trigonal Sr₃HfFe₂O₉ (strontium hafnium iron oxide) (space group P-3m1), neutral Fe vacancy defect, calculated in a cell of 45 atoms by DFT-r2SCAN -> theoretical energy separation between the highest filled and lowest empty states 0.000 eV
monoclinic Cd₄Zn₄SeO₇ (space group Cm), pair in the close arrangement by DFT-r2SCAN -> theoretical energy separation between the highest filled and lowest empty states 0.037 eV
perovskite CdSnO₃, Bi substituting for Sn, 1/8 substitution by DFT-HSE06 -> theoretical energy separation between the highest filled and lowest empty states 0.000 eV
trigonal Ba₃HfFe₂O₉ (barium hafnium iron oxide) (space group P-3m1), neutral Fe vacancy defect, calculated in a cell of 30 atoms by SOGGA11-X (remark: doubtful) -> theoretical energy separation between the highest filled and lowest empty states 0.000 eV
triclinic Zr₂TiPd₂Ni₂As₄ (space group P1), C substituting for As (7-fold site), 1/12 substitution by r²SCAN+rVV10 -> theoretical energy separation between the highest filled and lowest empty states 0.000 eV
trigonal ordered Hf₀.₅Ti₃.₅AlN₃ (space group P3m1) by DFT (LDA) -> theoretical energy separation between the highest filled and lowest empty states 0.000 eV
monoclinic CaMnF₅ (calcium manganese fluoride) (space group C2/c) by DFT-HSE06 (remark: not the ground state) -> theoretical energy separation between the highest filled and lowest empty states 3.013 eV, max. atomic spin moment ms 3.760 μB
hexagonal K₃Bi (space group P6₃/mmc), Se substituting for Bi, 1/6 substitution by DFT-r2SCAN -> theoretical energy separation between the highest filled and lowest empty states 0.000 eV, theoretical max. energy gap near EF 0.212 eV
rock-salt SrO (space group Fm-3m), Ir substituting for Sr, 1 in 27 by B3PW91 -> theoretical energy separation between the highest filled and lowest empty states 1.711 eV, total magnetic moment per cell 1 μB, max. atomic spin moment ms 0.796 μB
cubic InN (indium nitride) (space group F-43m), Pt substituting for In, 1/27 substitution by OFR2 -> theoretical energy separation between the highest filled and lowest empty states 0.000 eV
monoclinic Y₂Ru₃Ge₅ (yttrium ruthenium germanide) (space group C2/c), Si substituting for Ge (4-fold site), 1/20 substitution by DFT-HSE06 -> theoretical energy separation between the highest filled and lowest empty states 0.000 eV
monoclinic Al₃N₂P (space group Cm) by DFT (LDA) -> theoretical energy separation between the highest filled and lowest empty states 0.091 eV